Computed values

DFT (PBE) run on NbNaO₃ in Amm2, -2% axial strain in the [010] direction finished: CBM effective mass = 0.49 m0
r2SCAN+D3(BJ) run on SnGe2SiO8 in C2/m, +3% biaxial strain in the (001) plane, other dimensions held finished: CBM effective mass = 0.25 m0
r2SCAN meta-GGA run on CdF2, sheet, +3.2% uniaxial strain along a shortest lattice vector finished: CBM effective mass = 0.54 m0
r2SCAN meta-GGA run on HfZrGe2O8 in P2 finished: CBM effective mass = 0.50 m0
DFT (PBEsol) run on ZrTiO4 in Cmmm, +1% biaxial strain in the (001) plane, other dimensions held (remark: doubtful: the result may have an error that comes from the set-up or the analysis) finished: CBM effective mass = 0.97 m0
RPBE run on Nb₂LiNaO₆ in R3, pressure: 12 GPa finished: CBM effective mass = 1.87 m0
DFT (PBEsol) run on spinel Rh₂CoO₄, under biaxial strain of +2% in the (001) plane (remark: doubtful: the gap is so narrow that the bands may be inverted) finished: CBM effective mass = 0.36 m0
DFT (PBEsol) run on Zr₂CaBaO₆ in Cmmm finished: CBM effective mass = 0.51 m0
PBEsol+D3 run on CaZn3Te4 in Amm2 finished: CBM effective mass = 0.11 m0
DFT (PBEsol) run on Al3P2As in P3m1 finished: CBM effective mass = 0.32 m0
r2SCAN meta-GGA run on CuK₃Cs₂O₂Te in P4̄m2 finished: CBM effective mass = 0.56 m0
GFN1-xTB (tight binding) run on ordered W₀.₂₅Mo₀.₇₅Se₂ in Pmm2, under biaxial strain of +0.75% in the (010) plane (remark: doubtful: it relaxed to a cell whose proportions differ from the given one's by over 8%) finished: CBM effective mass = 1.03 m0
DFT (PBEsol) run on SnSrTi2O6 in P4mm (remark: doubtful) finished: CBM effective mass = 0.70 m0
GLLB-SC run on cubic CsPbBr3 in Pm-3m, -1.6% uniaxial strain along [111] finished: CBM effective mass = 0.25 m0
r2SCAN meta-GGA run on Lu2TaNbO8 in Immm, +1.2% uniaxial strain along [001] (remark: doubtful) finished: CBM effective mass = 1.06 m0
AM05 run on LaTaO4 in P-4m2, on the lattice of LuTaO4 finished: CBM effective mass = 0.71 m0
DFT (PBE) run on Li₈SiGeO₈ in Amm2, +1.6% axial strain in the [010] direction finished: CBM effective mass = 0.63 m0
DFT (PBE) run on trirutile Ta₂MgO₆ finished: CBM effective mass = 1.71 m0
DFT (PBE) run on Hg₂CdMg₃Te₆ in Pm finished: CBM effective mass = 0.05 m0
DFT-LDA run on NbBiBa₂O₆ in Pmm2 (remark: doubtful) finished: CBM effective mass = 2.86 m0
DFT (PBE) run on GaNbO4 in I-4m2 (remark: doubtful) finished: CBM effective mass = 0.56 m0
DFT (PBEsol) run on LaSO in Cmce, -1.5% uniaxial strain along [100] finished: CBM effective mass = 0.63 m0
GLLB-SC run on CdInGaSe4 in I-4 finished: CBM effective mass = 0.15 m0
SCAN run on ordered Ta₀.₂₅Nb₀.₇₅N in Pmm2 finished: CBM effective mass = 0.49 m0